Task: estimate the r²SCAN result for MgCdZn8Se10 (P3m1) (-1.5% biaxial strain in the (10-10) plane).
Answer: lattice constant c 32.87 Å, density 5.173 g/cm³, mean distance to the nearest neighbour 2.449 Å, shortest distance from Se to its first shell of neighbours 2.427 Å, longest distance from Se to its first shell of neighbours 2.618 Å and strain normal to the (10-10) plane 1.325 %